## LaCuSi$_2$ in #63
r2SCAN results
Si 3p orbital occupancy per atom: 2.9
band center ε_3p − E$_F$ of occupied Si states: -3.40 eV

## Hf$_3$FeRu$_4$ in #123
r2SCAN results
Hf 5d orbital occupancy per atom: 2.9
band center ε_5d − E$_F$ of occupied Hf states: -2.79 eV
Fe 3d orbital occupancy per atom: 6.4
band center ε_3d − E$_F$ of occupied Fe states: -3.68 eV
Ru 4d orbital occupancy per atom: 7.4
band center ε_4d − E$_F$ of occupied Ru states: -2.48 eV

## Zr$_7$Pd$_3$ in #186
r2SCAN results
Zr 4d orbital occupancy per atom: 3.0
band center ε_4d − E$_F$ of occupied Zr states: -1.53 eV
Pd 4d orbital occupancy per atom: 9.1
band center ε_4d − E$_F$ of occupied Pd states: -4.16 eV

## Rb2CeThS4 in P2/m
r2SCAN+rVV10 results
Rb 4p orbital occupancy per atom: 6.0
band center ε_4p − E$_F$ of occupied Rb states: -12.75 eV
Ce 5d orbital occupancy per atom: 1.8
Ce 4f orbital occupancy per atom: 1.3
band center ε_4f − E$_F$ of occupied Ce states: -0.86 eV
Th 6d orbital occupancy per atom: 2.4

## Ra$_2$Cu$_2$Cm$_2$Ti$_2$O$_{11}$ in #123
r2SCAN+U results
Ti 3d orbital occupancy per atom: 1.9
VBM-referenced center of mass of the occupied Ti 3d partial DOS: -4.20 eV
O 2p orbital occupancy per atom: 5.0
VBM-referenced center of mass of the occupied O 2p partial DOS: -3.14 eV

## SrCoPaO$_5$ in #15
r2SCAN+U results
Co 3d orbital occupancy per atom: 6.8
VBM-referenced center of mass of the occupied Co 3d partial DOS: -4.41 eV
Pa 6d orbital occupancy per atom: 1.6
VBM-referenced center of mass of the occupied Pa 6d partial DOS: -3.26 eV
Pa 5f orbital occupancy per atom: 1.5
VBM-referenced center of mass of the occupied Pa 5f partial DOS: -1.94 eV

## TlNi$_3$O$_6$ in #12
r2SCAN+U results
Tl 6s orbital occupancy per atom: 0.9
VBM-referenced center of mass of the occupied Tl 6s partial DOS: -5.66 eV
Tl 6p orbital occupancy per atom: 0.6
VBM-referenced center of mass of the occupied Tl 6p partial DOS: -4.14 eV
Ni 3d orbital occupancy per atom: 8.1
VBM-referenced center of mass of the occupied Ni 3d partial DOS: -3.68 eV

## C$_{15}$H$_9$F$_5$N$_2$O in #2
r2SCAN+rVV10 results
N 2p orbital occupancy per atom: 3.3
VBM-referenced center of mass of the occupied N 2p partial DOS: -3.89 eV
F 2p orbital occupancy per atom: 5.0
VBM-referenced center of mass of the occupied F 2p partial DOS: -6.90 eV

## PtAu2Zn in P4/mmm
r2SCAN results
Pt 5d orbital occupancy per atom: 9.3
band center ε_5d − E$_F$ of occupied Pt states: -2.94 eV
Au 5d orbital occupancy per atom: 9.7
band center ε_5d − E$_F$ of occupied Au states: -4.77 eV
Zn 3d orbital occupancy per atom: 10
band center ε_3d − E$_F$ of occupied Zn states: -7.53 eV

## C$_{15}$H$_{17}$FN$_2$O$_2$ in #2
r2SCAN+rVV10 results
C 2p orbital occupancy per atom: 2.8
VBM-referenced center of mass of the occupied C 2p partial DOS: -5.28 eV
H 1s orbital occupancy per atom: 0.7
VBM-referenced center of mass of the occupied H 1s partial DOS: -5.47 eV
O 2p orbital occupancy per atom: 4.5
VBM-referenced center of mass of the occupied O 2p partial DOS: -4.15 eV

## Hg2SeIBr in C2/m
r2SCAN+rVV10 results
Hg 5d orbital occupancy per atom: 9.9
VBM-referenced center of mass of the occupied Hg 5d partial DOS: -6.33 eV
Se 4p orbital occupancy per atom: 4.7
VBM-referenced center of mass of the occupied Se 4p partial DOS: -2.21 eV
I 5p orbital occupancy per atom: 5.5
VBM-referenced center of mass of the occupied I 5p partial DOS: -1.53 eV

## GaTi2V2S8 in Imm2
r2SCAN results
Ga 4s orbital occupancy per atom: 1.0
band center ε_4s − E$_F$ of occupied Ga states: -8.65 eV
Ga 4p orbital occupancy per atom: 1.6
Ti 3d orbital occupancy per atom: 2.6
band center ε_3d − E$_F$ of occupied Ti states: -3.29 eV
V 3d orbital occupancy per atom: 3.7

## C7H4Ag2O6S in C2/c
r2SCAN+rVV10 results
O 2p orbital occupancy per atom: 4.8
VBM-referenced center of mass of the occupied O 2p partial DOS: -4.27 eV
S 3p orbital occupancy per atom: 1.3
VBM-referenced center of mass of the occupied S 3p partial DOS: -7.36 eV

## NbNiRhIr in #47
r2SCAN results
Ir 5d orbital occupancy per atom: 7.9
band center ε_5d − E$_F$ of occupied Ir states: -3.47 eV

## Pd$_3$Zn in #59
r2SCAN results
Pd 4d orbital occupancy per atom: 9.5
band center ε_4d − E$_F$ of occupied Pd states: -2.56 eV
Zn 3d orbital occupancy per atom: 10
band center ε_3d − E$_F$ of occupied Zn states: -7.00 eV

## Sr$_2$AlWO$_6$ in #139
r2SCAN+U results
Al 3p orbital occupancy per atom: 0.7
VBM-referenced center of mass of the occupied Al 3p partial DOS: -6.32 eV
W 5d orbital occupancy per atom: 3.3
VBM-referenced center of mass of the occupied W 5d partial DOS: -5.63 eV
O 2p orbital occupancy per atom: 5.1
VBM-referenced center of mass of the occupied O 2p partial DOS: -4.52 eV

## LaAg2Al4Si in P4/nmm
r2SCAN results
Al 3p orbital occupancy per atom: 2.2
band center ε_3p − E$_F$ of occupied Al states: -3.67 eV
Si 3p orbital occupancy per atom: 3.0
band center ε_3p − E$_F$ of occupied Si states: -3.47 eV

## Pt$_4$Cu$_5$Al in #2
r2SCAN results
Pt 5d orbital occupancy per atom: 9.2
band center ε_5d − E$_F$ of occupied Pt states: -3.34 eV
Cu 3d orbital occupancy per atom: 9.7
band center ε_3d − E$_F$ of occupied Cu states: -2.58 eV
Al 3p orbital occupancy per atom: 2.4
band center ε_3p − E$_F$ of occupied Al states: -4.64 eV

## Y$_2$CSe in #160
r2SCAN results
Y 4d orbital occupancy per atom: 1.8
C 2p orbital occupancy per atom: 3.4
VBM-referenced center of mass of the occupied C 2p partial DOS: -0.79 eV
Se 4p orbital occupancy per atom: 4.7
VBM-referenced center of mass of the occupied Se 4p partial DOS: -2.70 eV

## Pt$_3$In$_5$Sn in #15
r2SCAN results
Sn 5s orbital occupancy per atom: 1.3
band center ε_5s − E$_F$ of occupied Sn states: -7.70 eV
Sn 5p orbital occupancy per atom: 2.5
band center ε_5p − E$_F$ of occupied Sn states: -3.60 eV

## La$_4$IrCu$_3$ in #25
r2SCAN results
Cu 3d orbital occupancy per atom: 9.7
band center ε_3d − E$_F$ of occupied Cu states: -3.22 eV

## Sc$_8$Ni$_3$ in #12
r2SCAN results
Sc 3d orbital occupancy per atom: 1.9
band center ε_3d − E$_F$ of occupied Sc states: -1.35 eV
Ni 3d orbital occupancy per atom: 8.8
band center ε_3d − E$_F$ of occupied Ni states: -2.15 eV

## Sr5Ga2Sn5 in C2/m
r2SCAN results
Ga 4s orbital occupancy per atom: 1.2
band center ε_4s − E$_F$ of occupied Ga states: -6.81 eV
Ga 4p orbital occupancy per atom: 2.5
band center ε_4p − E$_F$ of occupied Ga states: -2.84 eV
Sn 5s orbital occupancy per atom: 1.6
band center ε_5s − E$_F$ of occupied Sn states: -7.00 eV

## Sc4C2BiSb in P-6m2
r2SCAN results
Sc 3d orbital occupancy per atom: 1.8
C 2p orbital occupancy per atom: 3.5
band center ε_2p − E$_F$ of occupied C states: -2.32 eV
Bi 6s orbital occupancy per atom: 1.8
band center ε_6s − E$_F$ of occupied Bi states: -11.45 eV
Bi 6p orbital occupancy per atom: 3.6

## hexagonal dinickel phosphide
r2SCAN results
Ni 3d orbital occupancy per atom: 8.8
band center ε_3d − E$_F$ of occupied Ni states: -2.71 eV
P 3p orbital occupancy per atom: 3.9
band center ε_3p − E$_F$ of occupied P states: -6.00 eV

## Ag$_3$PuCl$_6$ in #148
r2SCAN+U results
Ag 4d orbital occupancy per atom: 9.9
VBM-referenced center of mass of the occupied Ag 4d partial DOS: -2.05 eV
Pu 6d orbital occupancy per atom: 1.8
Pu 5f orbital occupancy per atom: 5.3
VBM-referenced center of mass of the occupied Pu 5f partial DOS: -0.68 eV
Cl 3p orbital occupancy per atom: 5.5

## PtHg$_2$ in #123
r2SCAN results
Pt 5d orbital occupancy per atom: 9.3
band center ε_5d − E$_F$ of occupied Pt states: -3.13 eV
Hg 5d orbital occupancy per atom: 9.9
band center ε_5d − E$_F$ of occupied Hg states: -7.61 eV

## ordered Mg$_{0.5}$Cd$_{0.5}$Te$_{0.5}$Se$_{0.5}$ in #9
r2SCAN+rVV10 results
Cd 4d orbital occupancy per atom: 10
VBM-referenced center of mass of the occupied Cd 4d partial DOS: -7.85 eV
Te 5s orbital occupancy per atom: 1.9
VBM-referenced center of mass of the occupied Te 5s partial DOS: -10.27 eV
Te 5p orbital occupancy per atom: 5.2
VBM-referenced center of mass of the occupied Te 5p partial DOS: -1.49 eV

## Na$_3$AgCl$_4$ in #139
r2SCAN results
Ag 4d orbital occupancy per atom: 9.9
VBM-referenced center of mass of the occupied Ag 4d partial DOS: -2.11 eV
Cl 3p orbital occupancy per atom: 5.7
VBM-referenced center of mass of the occupied Cl 3p partial DOS: -2.92 eV

## LiMo$_6$Cl$_{13}$ in #2
r2SCAN+U results
Mo 4d orbital occupancy per atom: 4.9
VBM-referenced center of mass of the occupied Mo 4d partial DOS: -2.02 eV
Cl 3p orbital occupancy per atom: 5.4
VBM-referenced center of mass of the occupied Cl 3p partial DOS: -2.95 eV

## Y$_5$Ru$_3$ in #140
r2SCAN results
Y 4d orbital occupancy per atom: 1.9
band center ε_4d − E$_F$ of occupied Y states: -1.72 eV
Ru 4d orbital occupancy per atom: 7.6
band center ε_4d − E$_F$ of occupied Ru states: -1.75 eV

## SrPdAuIn2 in P4/nmm
r2SCAN results
In 5p orbital occupancy per atom: 2.3
band center ε_5p − E$_F$ of occupied In states: -2.67 eV